DFT-PBEsol predicts that P2 Ru2 Y1 in I4/mmm, #139 has a density of states within about 0.2 eV of the Fermi energy of 0.386 states/eV per atom.